Relaxed structures from a DFT study of Ag substituting for Rh at the Σ3 (112)[1-10] symmetric tilt grain boundary in CsCl-type RhAl

They can include metastable forms and reference structures, such as a clean host or a free molecule. Learned potentials proposed many of the starting structures, and made any amorphous part.

A slab (AgAl96Rh95), relaxed in r2SCAN with the first 24 atoms held:
192
Lattice="8.4246 5.159 0 -8.4246 5.159 0 0 0 41.01" pbc="T T F"
Rh -4.213 4.344 18.525
Rh 0 4.344 18.525
Rh 4.213 4.344 18.525
Rh 0 9.503 18.525
Al 0 1.785 18.557
Al -4.212 6.944 18.557
Al 0 6.944 18.557
Al 4.212 6.944 18.557
Rh -2.107 2.648 19.896
Rh 2.106 2.648 19.896
Al -6.319 5.22 19.896
Al -2.106 5.22 19.896
Al 2.106 5.22 19.896
Al 6.318 5.22 19.896
Rh -2.106 7.807 19.896
Rh 2.106 7.807 19.896
Al 0 1.784 21.236
Al -4.212 6.943 21.236
Al 0 6.943 21.236
Al 4.212 6.943 21.236
Rh -4.213 4.344 21.27
Rh 0 4.344 21.27
Rh 4.213 4.344 21.27
Rh 0 9.503 21.27
Al 0 3.418 6.514
Al -0.017 8.577 6.515
Rh -0.028 0.831 6.603
Al 4.206 3.46 6.59
Al -4.219 3.625 6.561
Rh 0.015 5.989 6.604
Rh -4.219 6.077 6.588
Al 2.083 1.672 7.531
Al -2.095 6.831 7.531
Al -2.129 1.647 7.558
Rh -6.325 4.211 7.643
Rh -2.114 4.211 7.644
Al 2.115 6.806 7.559
Rh 2.12 4.242 7.677
Rh 6.29 4.242 7.678
Al 4.205 5.179 8.763
Rh 4.205 7.696 8.848
Rh -0.01 2.568 8.926
Rh 4.205 2.577 8.938
Al -4.22 5.176 8.867
Al -0.009 5.152 8.867
Rh -0.004 7.727 8.927
Al -0.005 10.311 8.867
Al -2.121 3.439 10.037
Al 2.108 8.598 10.037
Al 2.101 3.439 10.052
Rh -6.326 6.021 10.098
Rh -2.111 6.021 10.097
Rh 2.114 6.02 10.097
Rh 6.297 6.02 10.096
Al -2.114 8.597 10.053
Al -0.013 1.721 11.296
Rh -4.218 4.305 11.304
Rh -0.004 4.304 11.305
Rh 4.206 4.306 11.303
Al -4.218 6.883 11.306
Al 0.001 6.88 11.296
Al 4.206 6.886 11.28
Rh -0.009 9.464 11.306
Rh -2.114 2.602 12.515
Rh 2.099 2.597 12.522
Al -6.324 5.174 12.502
Al -2.11 5.174 12.502
Al 2.104 5.173 12.502
Al 6.31 5.173 12.502
Rh -2.109 7.757 12.523
Rh 2.104 7.761 12.515
Rh -0.006 0.876 13.722
Al -4.216 3.463 13.721
Al -0.005 3.462 13.721
Al 4.208 3.465 13.717
Rh -4.216 6.037 13.727
Rh -0.002 6.035 13.722
Rh 4.208 6.037 13.719
Al -0.004 8.621 13.721
Al -2.11 1.744 14.947
Al 2.103 1.744 14.95
Rh -6.322 4.329 14.944
Rh -2.109 4.329 14.944
Rh 2.104 4.329 14.944
Rh 6.315 4.33 14.944
Al -2.109 6.903 14.949
Al 2.104 6.903 14.947
Rh -4.215 2.607 16.122
Rh -0.003 2.607 16.123
Rh 4.21 2.609 16.124
Rh -0.002 7.766 16.123
Al -0.003 0.034 16.169
Al -4.215 5.193 16.171
Al -0.002 5.192 16.169
Al 4.21 5.193 16.168
Al -2.107 3.476 17.414
Al 2.106 3.476 17.413
Rh -6.32 6.069 17.387
Rh -2.107 6.069 17.387
Rh 2.105 6.069 17.387
Rh 6.317 6.069 17.387
Al -2.107 8.635 17.413
Al 2.105 8.635 17.413
Al -2.107 3.476 22.377
Al 2.106 3.475 22.377
Rh -6.32 6.069 22.406
Rh -2.107 6.069 22.406
Rh 2.105 6.069 22.407
Rh 6.317 6.069 22.407
Al -2.107 8.634 22.377
Al 2.105 8.635 22.377
Al -0.002 0.034 23.625
Al -4.215 5.192 23.625
Al -0.002 5.192 23.625
Al 4.21 5.192 23.625
Rh -4.214 2.608 23.671
Rh -0.002 2.607 23.672
Rh 4.21 2.607 23.671
Rh -0.002 7.766 23.672
Al -2.109 1.742 24.841
Al 2.103 1.742 24.841
Al -2.109 6.901 24.841
Al 2.103 6.901 24.841
Rh -6.321 4.326 24.852
Rh -2.109 4.326 24.852
Rh 2.103 4.326 24.852
Rh 6.316 4.326 24.852
Rh -0.004 0.879 26.072
Al -4.216 3.463 26.076
Al -0.004 3.463 26.075
Al 4.208 3.463 26.072
Rh -4.217 6.037 26.073
Rh -0.004 6.038 26.072
Rh 4.208 6.038 26.07
Al -0.004 8.623 26.076
Rh -2.111 2.594 27.282
Rh 2.101 2.594 27.282
Al -6.324 5.174 27.283
Al -2.111 5.174 27.283
Al 2.1 5.175 27.28
Al 6.314 5.175 27.28
Rh -2.111 7.753 27.282
Rh 2.101 7.753 27.282
Al -0.004 1.731 28.511
Rh -4.219 4.315 28.493
Rh -0.006 4.316 28.491
Rh 4.206 4.317 28.483
Al -4.218 6.888 28.509
Al -0.008 6.89 28.511
Al 4.206 6.889 28.511
Rh -0.006 9.476 28.491
Al -2.112 3.439 29.717
Al 2.1 3.44 29.717
Rh -6.326 6.017 29.705
Rh -2.113 6.017 29.705
Rh 2.097 6.019 29.701
Rh 6.314 6.019 29.701
Al -2.113 8.6 29.717
Al 2.099 8.598 29.717
Rh -0.004 2.583 30.91
Rh 4.205 2.583 30.902
Al 4.204 5.149 30.949
Rh -0.011 7.743 30.91
Rh 4.205 7.739 30.914
Al -4.22 5.157 30.972
Al -0.008 5.158 30.976
Al 8.417 5.158 30.976
Al -2.106 1.709 32.145
Rh -6.33 4.281 32.1
Rh -2.11 4.281 32.1
Rh 2.1 4.288 32.102
Rh 6.308 4.289 32.102
Al 2.091 6.868 32.145
Al 2.1 1.714 32.152
Al -2.115 6.873 32.153
Rh 4.206 5.942 33.315
Rh -4.219 5.95 33.349
Rh -0.003 0.794 33.36
Rh -0.008 5.953 33.359
Al -4.219 3.416 33.477
Al -0.006 3.396 33.495
Al 4.205 3.381 33.478
Al -0.008 8.554 33.494
Rh -2.126 2.536 34.432
Rh 2.103 2.552 34.426
Rh -2.117 7.711 34.426
Rh 2.112 7.696 34.433
Al -6.315 5.141 34.501
Al -2.121 5.142 34.502
Al 2.075 5.13 34.518
Al 6.336 5.13 34.518
Ag 4.205 6.643 35.926

A slab (AgAl96Rh95), relaxed in r2SCAN with the first 24 atoms held:
192
Lattice="8.4246 5.159 0 -8.4246 5.159 0 0 0 41.01" pbc="T T F"
Rh -4.213 4.344 18.525
Rh 0 4.344 18.525
Rh 4.213 4.344 18.525
Rh 0 9.503 18.525
Al 0 1.785 18.557
Al -4.212 6.944 18.557
Al 0 6.944 18.557
Al 4.212 6.944 18.557
Rh -2.107 2.648 19.896
Rh 2.106 2.648 19.896
Al -6.319 5.22 19.896
Al -2.106 5.22 19.896
Al 2.106 5.22 19.896
Al 6.318 5.22 19.896
Rh -2.106 7.807 19.896
Rh 2.106 7.807 19.896
Al 0 1.784 21.236
Al -4.212 6.943 21.236
Al 0 6.943 21.236
Al 4.212 6.943 21.236
Rh -4.213 4.344 21.27
Rh 0 4.344 21.27
Rh 4.213 4.344 21.27
Rh 0 9.503 21.27
Al -4.216 3.418 6.513
Al -0.003 3.418 6.513
Al 4.209 3.418 6.513
Al -0.003 8.577 6.513
Rh -0.003 0.828 6.588
Rh -4.216 5.987 6.588
Rh -0.003 5.987 6.588
Rh 4.209 5.987 6.588
Al -2.11 1.67 7.527
Al 2.102 1.67 7.527
Al -2.11 6.829 7.526
Al 2.102 6.829 7.527
Rh -6.322 4.226 7.652
Rh -2.11 4.226 7.652
Rh 2.103 4.226 7.652
Rh 6.315 4.226 7.652
Rh -0.005 2.564 8.915
Al -4.217 5.149 8.858
Al -0.005 5.149 8.858
Al 4.207 5.149 8.858
Rh -4.218 7.723 8.915
Rh -0.005 7.723 8.915
Rh 4.207 7.723 8.915
Al -0.005 10.308 8.858
Al -2.111 3.436 10.038
Al 2.101 3.436 10.039
Al -2.111 8.595 10.038
Al 2.101 8.595 10.039
Rh -6.324 6.019 10.101
Rh -2.111 6.019 10.101
Rh 2.101 6.019 10.101
Rh 6.313 6.019 10.101
Al -0.005 1.718 11.295
Rh -4.217 4.297 11.304
Rh -0.005 4.297 11.304
Rh 4.207 4.297 11.304
Al -4.217 6.877 11.295
Al -0.005 6.877 11.295
Al 4.208 6.877 11.295
Rh -0.005 9.456 11.304
Rh -2.111 2.596 12.522
Rh 2.102 2.596 12.522
Al -6.322 5.168 12.501
Al -2.11 5.168 12.501
Al 2.102 5.168 12.501
Al 6.314 5.168 12.501
Rh -2.111 7.755 12.522
Rh 2.102 7.755 12.522
Rh -0.003 0.871 13.721
Al -4.216 3.458 13.721
Al -0.003 3.458 13.721
Al 4.209 3.458 13.721
Rh -4.216 6.03 13.721
Rh -0.003 6.03 13.721
Rh 4.209 6.03 13.721
Al -0.003 8.617 13.721
Al -2.109 1.74 14.948
Al 2.104 1.74 14.948
Rh -6.321 4.327 14.945
Rh -2.109 4.327 14.945
Rh 2.104 4.327 14.945
Rh 6.316 4.327 14.945
Al -2.109 6.899 14.948
Al 2.104 6.899 14.948
Rh -4.214 2.605 16.123
Rh -0.002 2.605 16.123
Rh 4.211 2.605 16.123
Rh -0.002 7.763 16.123
Al -0.002 0.031 16.169
Al -4.214 5.19 16.169
Al -0.002 5.19 16.169
Al 4.21 5.191 16.169
Al -2.107 3.475 17.413
Al 2.106 3.475 17.413
Rh -6.319 6.068 17.387
Rh -2.107 6.068 17.387
Rh 2.105 6.068 17.387
Rh 6.317 6.068 17.387
Al -2.107 8.634 17.413
Al 2.105 8.634 17.413
Al -2.107 3.473 22.377
Al 2.105 3.473 22.377
Rh -6.32 6.067 22.407
Rh -2.107 6.067 22.407
Rh 2.104 6.066 22.407
Rh 6.317 6.067 22.407
Al -2.107 8.632 22.377
Al 2.105 8.632 22.377
Al -0.002 0.029 23.625
Al -4.215 5.189 23.625
Al -0.003 5.188 23.625
Al 4.21 5.189 23.625
Rh -4.215 2.605 23.669
Rh -0.002 2.603 23.672
Rh 4.21 2.604 23.672
Rh -0.002 7.762 23.672
Al -2.11 1.737 24.841
Al 2.103 1.736 24.841
Al -2.109 6.895 24.841
Al 2.103 6.896 24.841
Rh -6.322 4.32 24.852
Rh -2.109 4.32 24.852
Rh 2.102 4.319 24.853
Rh 6.315 4.32 24.853
Rh -0.005 0.871 26.073
Al -4.217 3.456 26.073
Al -0.005 3.455 26.076
Al 4.208 3.457 26.074
Rh -4.217 6.031 26.072
Rh -0.005 6.03 26.073
Rh 4.207 6.034 26.067
Al -0.004 8.614 26.076
Rh -2.111 2.585 27.284
Rh 2.1 2.583 27.286
Al -6.324 5.164 27.282
Al -2.112 5.164 27.282
Al 2.1 5.166 27.281
Al 6.313 5.167 27.281
Rh -2.111 7.742 27.286
Rh 2.1 7.744 27.284
Al -0.007 1.717 28.51
Rh -4.219 4.303 28.485
Rh -0.009 4.306 28.494
Rh 4.206 4.313 28.482
Al -4.219 6.881 28.509
Al -0.006 6.876 28.51
Al 4.205 6.88 28.51
Rh -0.005 9.465 28.494
Al -2.116 3.431 29.725
Al 2.101 3.426 29.711
Rh -6.321 6.001 29.713
Rh -2.12 6.001 29.713
Rh 2.101 6.005 29.708
Rh 6.308 6.005 29.709
Al -2.116 8.585 29.712
Al 2.101 8.589 29.725
Rh -0.017 2.567 30.902
Rh -4.222 7.713 30.916
Rh -0.001 7.726 30.902
Rh 4.203 7.736 30.916
Al -4.221 5.144 30.959
Al -0.013 5.134 30.97
Al 4.203 5.14 30.966
Al -0.005 10.293 30.97
Al -2.125 1.695 32.146
Al 2.069 1.7 32.137
Rh -6.297 4.29 32.133
Rh -2.147 4.29 32.133
Rh 2.099 4.252 32.097
Rh 6.306 4.252 32.098
Al -2.089 6.859 32.137
Al 2.106 6.854 32.146
Rh -0.034 0.765 33.341
Rh 0.016 5.924 33.341
Rh 4.203 5.9 33.358
Al -4.221 3.251 33.497
Al 0.016 3.348 33.484
Al 4.203 3.407 33.494
Al -0.034 8.507 33.484
Ag -4.221 5.882 33.66
Rh -2.097 2.517 34.431
Rh 2.114 2.463 34.42
Rh -2.132 7.621 34.421
Rh 2.079 7.677 34.431
Al 2.099 5.097 34.496
Al 6.307 5.098 34.496
Al -6.543 5.043 34.6
Al -1.9 5.044 34.601
